Calculated properties

We ran r2SCAN + defect scattering theory on a gallium dopant on a scandium site in scandium trialuminide (Pm-3m, #221) (remark: not checked against measurements) and found that its residual resistivity in the dilute limit is 13.6 μΩ cm per at.%.